Computed values

At the HISS level, Pd3Si (I-4, No. 82) shows an electronic density of states near the Fermi level (within about 0.4 eV) of 0.288 states/eV per atom.

At the DFT (PBEsol) level, the (100) surface of YNiCuSi2 (I-4m2) (5.9 Å film) shows an E_vac − E_F of 4.3 eV.